Computed values

monoclinic HfO2 (P21/c), Lu on Hf's site next to Sc on Hf's site | PBE0 (remark: the host may rearrange around Lu_Hf–Sc_Hf(+1); the host may rearrange around Sc_Hf(+1)) | pairing energy (Lu_Hf^0 + Sc_Hf^+ → (Lu_Hf-Sc_Hf)^+, isolated defects minus complex): 0.90 eV
yttrium orthoaluminate perovskite, (001) face, top layer 2 O, then O | r2SCAN meta-GGA | surface formation energy: 1.81 J/m^2
Ba5SrO6 (C2/m), N atom occupying an O lattice site, Wyckoff position 4i (0.26, 0, 0.75), at the chemical potential limit that most favours the defect | r2SCAN with HSE06 band edges | defect formation energy with EF halfway between the VBM and CBM: 1.22 eV
arsenic monoselenide (P-3m1), (0001) face, top layer Se, then As, Se, As, Se and As | r2SCAN+rVV10 | change in distance of the outermost Se atoms from the slab midplane on relaxation: 0.00 angstrom
CaZn2N2 (P-3m1), (0001) surface, ending in Zn over N, from the bulk band edges | HSE06 hybrid DFT | E_vac − E_CBM: 2.30 eV
SrCd2Sb2 (P-3m1), (0001) face, top layer Cd, then Sb | r2SCAN+rVV10 | half the trace of the surface stress tensor (tensile positive): 0.0 N/m
Zn(NO3)2 (R3) | r2SCAN+rVV10 | layer exfoliation energy: 19.8 meV/Å² | E_exf per atom: 40 meV per atom | single-layer ionisation potential: 7.44 eV | electron affinity of an isolated layer: 5.36 eV
Y3AlO6 (Cmc2_1), Y vacancy, 8b site (0.19, 0.39, 0.04) | r2SCAN with HSE06 band edges | number of unpaired electrons (q = +2): 1 | number of unpaired electrons (q = +1): 0.00 | number of unpaired electrons (q = 0): 1 | number of unpaired electrons (q = -1): 0.00 | number of unpaired electrons (q = -2): 1 | number of unpaired electrons (q = -3): 0.00
monoclinic cobalt monogermanide, (31-2) face, top layer Ge, then CoGe | r2SCAN meta-GGA | workfunction: 4.80 eV
4H-silicon carbide, Fe interstitial migration, neutral charge state, unpaired electrons: 2 | HSE06 hybrid DFT (remark: this method missed its lab check) | (0 0 1) in-plane migration barrier: 2.01 eV
PbVO3Cl (Pnma), (101) face, top layer Cl, then Pb, Cl, O and Pb, from the bulk band edges | r2SCAN+rVV10 | E_vac − E_CBM: 5.35 eV
ZnMn2Te4 (Fd-3m) | r2SCAN+rVV10 | bandgap calculated with spin–orbit coupling (SOC): 0.00 eV
tetragonal magnesium fluoride, Y atom occupying a Mg lattice site | HSE06 hybrid DFT (remark: further charges may be stable) | donor level (+/0) above Ev: 8.76 eV | donor level (+/0) below Ec: 0.71 eV
anti-bixbyite magnesium phosphide, (110) face, top layer Mg2P, then Mg2P2, from the bulk band edges | r2SCAN meta-GGA | E_vac − E_VBM: 5.12 eV
ordered Mg0.5Zn0.5S (Pna2_1), (010) face, top layer MgZnS2, then MgZnS2, pattern: 1 of 2 that end so, from the bulk band edges | r2SCAN meta-GGA | E_vac − E_VBM: 6.58 eV
RuSiGe (Ge fraction 0.375) (P2_13), random alloy | r2SCAN meta-GGA | volume per atom: 13.5 Å^3/atom
AsPO4 (Pnma), (011) face, top layer As, then O, from the bulk band edges | r2SCAN+rVV10 | E_vac − E_CBM: 2.86 eV
Hg2ZnO3 (Cmc2_1), (100) face, top layer Hg, then O | r2SCAN meta-GGA | surface formation energy: 0.54 J/m^2
Sr2BiV3O11 (P-1), F atom occupying an O lattice site, on the 2i (0.08, 0.26, 0.97) site | HSE06 hybrid DFT | donor level (+/0) above Ev: 2.60 eV | donor level (+/0) below Ec: 1.45 eV
rutile tin dioxide (P4_2/mnm), F interstitial migration, 1- charge state | HSE06 hybrid DFT | migration barrier along [0 0 1]: 0.07 eV
Rb2SeI2Cl4 (I4/m), self-trapped electron | r2SCAN+rVV10 | trapping energy: 0.26 eV | Ec − Et: 1.27 eV | structural distortion energy ΔE_dist: 1.01 eV
InGeSe3 (P-31m), (0001) face, top layer 3 Se, then Ge, from the bulk band edges | HSE06 hybrid DFT | E_vac − E_CBM: 4.83 eV
LiGeSe2 (P-1), Se vacancy, site 2i at 0.24 0.02 0.75, in the growth that favours it most | r2SCAN with HSE06 band edges (remark: further charges may be stable) | energy of formation for net charge 0 with the electron chemical potential at the VBM: 0.42 eV | energy of formation for net charge -2 with the electron chemical potential at the VBM: 4.56 eV
CaPd3O4 (Pm-3n), (110) face, top layer CaO2, then Pd and, on the other side, top layer Pd, then PdO2 | r2SCAN meta-GGA | averaged surface energy E_surf: 1.84 J/m^2 | mean direction-averaged surface stress (tensile positive): 2.4 N/m